{"compound": "ZrO2", "space_group": "Pca21", "system": "Rh on Zr's site", "method": "r2SCAN with HSE06 band edges", "remark": "less sure for a partly filled d or f shell; a charge may not be stable; the carriers may be the host's own; the host's gap may be too narrow", "triple donor level (3+/2+) above Ev [eV]": 0.14, "triple donor level (3+/2+) below Ec [eV]": 5.36}
{"compound": "Si(100)-(2×1), with one OH and one H on each dimer, and every OH on the same side of the row", "system": "O atom (in a molecule with no bond to the surface; bonded to H and C; accepting an H bond from O, donating an H bond to O) of intact adsorbed MeOH, coverage 0.85 per nm²", "method": "r2SCAN on r2SCAN+rVV10 geometries", "net Bader charge of the oxygen atom in the ground state [e]": -1.24, "Bader charge on O in the core-hole state, including the charge of the hole [e]": -0.91, "extra electrons in the adsorbate's Bader volumes with the core hole relative to the ground state (overestimate of charge transfer)": 0.14}
{"compound": "reaction InCl(OH)(g) + e⁻ → InCl(g) + OH⁺(g) + 2e⁻", "method": "B2GP-PLYP-D3(BJ)//ωB97X-D3(BJ)", "remark": "not checked against measurements", "thermodynamic threshold energy at 0 K [eV]": 14.47}
{"compound": "neutral Li atom interacting with a neutral Rh atom in vacuum", "system": "lowest electronic state found, relative to the separate atoms", "method": "scalar-relativistic ωB97M-V", "remark": "not checked against measurements", "interatomic potential at 1.4 Å [eV]": 2.284, "interatomic potential at 1.5 Å [eV]": 1.223, "interatomic potential at 1.6 Å [eV]": 0.261, "interatomic potential at 1.8 Å [eV]": -0.854, "interatomic potential at 2 Å [eV]": -1.385}
{"compound": "elementary step *PF → *F + *P on the Si-terminated tetragonal MoSi₂(112) surface", "method": "harmonic transition-state theory on r2SCAN+rVV10//rev-vdW-DF2", "remark": "the same calculation in rev-vdW-DF2 missed its lab check on barriers", "lg(k_fwd/s⁻¹) at 200 °C": 7.8, "lg(k_fwd/s⁻¹) at 300 °C": 8.6, "lg(k_fwd/s⁻¹) at 400 °C": 9.3}
{"compound": "gas-phase HfF₃⁺ production via e⁻ + HfF₃(NH₂) → HfF₃⁺ + NH₂ + 2e⁻", "method": "PBE0-D3(BJ)//ωB97X-D3(BJ)", "remark": "not checked against measurements", "thermodynamic threshold energy at 0 K [eV]": 12.56}
{"compound": "Ti-doped t-ZrO₂ (P42/nmc, 6.25% Ti on cation sites)", "system": "clamped to the polar phase's (111) plane at -2% biaxial strain, in its own lowest orientation, one quasi-random Zr30Ti2O64 cell", "method": "DFT-LDA", "remark": "the same calculation in r2SCAN+rVV10 missed its lab check; linear only in small fields", "εr^S (static, mean)": 41.0, "static εzz at fixed strain, z along the film normal and the fourfold axis at about 55° to z": 50.1, "minimum principal value of the static relative permittivity tensor at fixed strain": 20.9, "second-largest principal static permittivity at constant strain": 39.9, "largest principal static dielectric constant at fixed strain": 62.2}
{"compound": "the reaction CCHCHC(CH)CHC* + O* → CCHCHC(C)CHC* + OH* on Ru(0001)", "method": "RPBE//rev-vdW-DF2", "remark": "not checked against measurements", "ΔrE for separately adsorbed species [eV]": 0.48}
{"compound": "reaction chain-C6* → CCCC* + C2* on Si-terminated PtSi(011) (axes b < a < c)", "system": "chain-C6: a chain of bare carbon atoms", "method": "RPBE//rev-vdW-DF2", "reaction barrier measured from the adsorbed reactant [eV]": 2.39}
{"compound": "amorphous Si3N4 with 4.3 F and 4.3 NH per nm²", "system": "etch step (*N)3SiF + H2O(g) → (*N)2SiF(OH) + *NH (H2O breaking the Si-N back bond), at the Si that starts bonded to F at 1.58, N at 1.73, N at 1.77 and N at 1.80 Å, whose 1.80 Å bond breaks, 1.16 nm² cell", "method": "transition-state theory on RPBE//r2SCAN+rVV10", "remark": "r2SCAN+rVV10 missed its lab check on barriers; a higher saddle may lie on the way; its edge-sharing tetrahedra may be unusually reactive; one patch of a glass that a learned potential made; one site of one small amorphous model; the surface is metastable, as it has a lower form", "log10 of the rate of passage through the TS in s⁻¹ per free site from the gas-phase reactant at 1 Torr and 25 °C": -12.8, "log10 of the rate of passage through the TS in s⁻¹ per free site from the gas-phase reactant at 1 Torr and 250 °C": -6.8, "log10 of the rate of passage through the TS in s⁻¹ per free site from the gas-phase reactant at 1 Torr and 600 °C": -3.5, "log10 of the elementary-step rate constant in s⁻¹ from the adsorbed state at T = 25 °C": -4.6}
{"compound": "vacant O site near the interface of the HfO₂/SiO₂ stack on the (001) face of Si", "system": "0.1 Å into the amorphous SiO2 from interface 2, the first interface of SiO2 with HfO2, at a site bonded to 2 Hf + 1 Si", "method": "HISS", "remark": "one site in one model; shallow levels aren't counted", "stable charge state at the Si VBM [e]": 2, "stable charge state with the Fermi level at the conduction band minimum of Si [e]": 0.00}
{"compound": "ordered Hf₀.₅Zr₀.₅O₂", "space_group": "P2₁", "system": "point defect P_Hf, an ordered alloy", "method": "r2SCAN with HSE06 band edges", "remark": "this method missed its lab check on levels", "E_ZPL (hole capture, initial charge -1) [eV]": 2.97, "Franck-Condon shift dFC for capture of a hole by a center of charge -1 [eV]": 1.24, "average phonon energy ⟨ħω⟩ for hole trapping at a defect of charge -1 [meV]": 72, "lower bound on the Huang–Rhys factor S for hole capture in charge state -1": 17.3, "classical nonradiative hole-trapping barrier (defect charge -1 before capture) [eV]": 0.60, "free-to-bound emission linewidth at 300 K (hole capture in charge state -1) [eV]": 0.75}
{"compound": "a-Ta₂O₅ with an OH site density of 4.7 sites/nm²", "system": "reaction [C2H3O2]H* + Ru(EtCp)2 → [C2H3O2]Ru(EtCp)* + EtCpH (Ru(EtCp)2 = bis(ethylcyclopentadienyl)ruthenium) at a full inhibitor layer of acetic acid (bound by AcOH + OH* → C2H3O2* + H2O; 3.9 per nm²), 1.27 nm² cell, gas at 10 Pa", "method": "transition-state theory on rev-vdW-DF2//r2SCAN+rVV10", "remark": "not checked against measurements; one patch of a glass that a learned potential made; the reference layer relaxed to a lower form; the slab has a lower form; with estimated vibrations", "activation energy for reaction out of the adsorbed state from the Arrhenius equation at 250 °C [eV]": 1.57, "log10[k(250 °C)/s⁻¹] for the adsorbed precursor state reacting": -1.3, "log10(k_rev/s⁻¹) at 250 °C": 7.2, "Ea for desorption of the gaseous product (Arrhenius, 250 °C) [eV]": 0.80, "250 °C desorption rate constant of the gaseous product, as log10(k/s⁻¹)": 7.3, "log10 of the probability of reaction per gas-surface collision at 250 °C": -14.0}
{"compound": "Si₃Ge (P-4m2) with 12.5% P occupancy of the Ge sites (dopant density 1.5×10²¹ cm⁻³)", "system": "ordered alloy, periodic array of neutral dopants, at the undoped r2SCAN lattice, no spin-orbit coupling", "method": "r2SCAN meta-GGA", "remark": "the same calculation in HSE06 missed its lab check", "optical effective mass for E ∥ c (pure host, rigid bands, equal electron count) [m0]": 0.491, "in-plane (⊥ c) electron optical mass for the rigid-band host at equal carrier concentration [m0]": 0.447}
{"compound": "In-Ga-Zn oxide (amorphous, 1:4:1 metal atomic ratio)", "system": "O atom (of a hydroxyl; neighbours Ga at 1.94 Å (which has 5 O), In at 2.09 Å (5 O); H at 0.987 Å; 0.99 Å from the defect) at interstitial H (charge +1; as a hydroxyl; nearest metals Ga at 2.4 Å, Ga at 2.6 Å, In at 2.6 Å, Ga at 2.8 Å and Ga at 2.9 Å)", "method": "r2SCAN ΔSCF", "remark": "a learned potential made the glass; includes a lasting rearrangement of the glass; without the cell's charged background, about 0.2 eV higher per unit of positive charge", "O 1s chemical shift in binding energy, referenced to the average of all O sites in the defect-free film [eV]": 0.83}
{"compound": "single Sc-for-Ir substitution in the uppermost atomic plane of Ir(111)", "method": "rev-vdW-DF2", "remark": "this method missed its lab check on pure metals", "Sc-for-Ir substitution energy vs. solid scandium and iridium [eV]": -2.82, "segregation energy relative to the equivalent site 4.4 Å below the surface (negative if this site is favored) [eV]": -0.71}
{"compound": "hexagonal La₂O₃", "space_group": "P-3m1", "system": "Hᵢ–Oᵢ center, charge 0, spin 1/2, about Cs symmetry, nucleus: O with 1 O at 2.02 Å and 4 La at 2.32 to 2.54 Å, with the most spin", "method": "HSE06 hybrid DFT", "remark": "this charge is never the stable one", "atomic p spin population ρp (PAW sphere) [electrons]": 0.434}
{"compound": "hydroxylated α-Al2O3(0001), with 15.3 bridging OH per nm²", "system": "band of the Mo-O stretch of O bonded to two Al and Mo (mixed with the skeletal bend at Al bonded to six O; one mode per cell) at the reacting site after the step O-H* + MoOCl4 → O-MoOCl3* + HCl, 1.4 nm² cell", "method": "DFT (PBEsol)", "remark": "such values missed their lab check in r2SCAN+rVV10; the product may have lower forms; less sure, as it couples to atoms that were held", "harmonic frequency [cm^-1]": 732}
{"compound": "SiH3(NMe2) adsorbed on fluorinated β-Ga2O3(010), with 2.9 terminal F and 8.7 bridging F per nm²", "system": "coverage 0.73 per nm², intact", "method": "r2SCAN+rVV10", "remark": "the surface is metastable, as it has a lower form", "net Bader charge of the adsorbate [e]": 0.45, "vacuum level shift upon adsorption [eV]": -0.81}
{"compound": "Pt single atom on pristine 1T-phase PtSe₂ monolayer, free-standing", "system": "at the transition state for passing through", "method": "r2SCAN+rVV10", "E_def of the sheet [eV]": 4.73}
{"compound": "the gas-phase dissociative electron attachment e⁻ + Se(vinyl) → Se + C2H3⁻", "method": "r2SCAN-D4//ωB97X-D3(BJ)", "remark": "not checked against measurements", "thermodynamic threshold energy at 0 K [eV]": 2.74}
{"compound": "thermal ALD of Al3Sc on Al/Sc-terminated Al3Sc(111) from Sc(N(CH3)2)3, then AlH(CH3)2", "system": "doses: 10 Pa for 2 s then 100 Pa for 10 s, with 5 s purges", "method": "a mean-field microkinetic model on rev-vdW-DF2 (worse than guessing on published processes)", "remark": "this model missed its lab check; growth from the precursor alone may be false; the model has no sink for the precursor's carbon, so any that stays limits growth; saturation is unsure, as dense layers rebuild the surface; the cycles deposit an excess of the co-reactant's metal, with solid C favoured; the co-reactant alone keeps depositing its own metal", "net areal density of Al atoms added per cycle at 200 °C [atoms/nm²]": 670, "net areal density of Sc atoms added per cycle at 200 °C [atoms/nm²]": 0.00, "net areal density of Al atoms added per cycle at 300 °C [atoms/nm²]": 640, "net areal density of Sc atoms added per cycle at 300 °C [atoms/nm²]": 0.00, "net areal density of Al atoms added per cycle at 400 °C [atoms/nm²]": 440, "net areal density of Sc atoms added per cycle at 400 °C [atoms/nm²]": 0.00}
{"compound": "H₂O on O-precovered Mo(110) (10.7 O/nm²)", "system": "1.12 nm² cell", "method": "rev-vdW-DF2", "remark": "the layer rearranges into a lower form than its reference", "net Bader charge of the adsorbate [e]": 0.07, "Δφ on adsorption [eV]": -0.79, "highest unscaled harmonic adsorbate frequency ω_max [cm^-1]": 3611}
{"compound": "single Pd atom on freestanding 1T-PtSe₂ monolayer with one Se vacancy in the top Se layer", "method": "HSE06+rVV10 on r2SCAN+rVV10 geometries", "remark": "the same calculation in r2SCAN+rVV10 missed its lab check", "depth of the deepest binding site below the free-atom energy (positive if bound) [eV]": 4.32, "ETS (through-sheet penetration, free atom = 0) [eV]": -1.12, "lowest-energy-site energy with respect to an adatom on the pristine monolayer [eV]": -2.12, "energy relative to an adatom on the pristine sheet at the transition state for passing through [eV]": 1.09}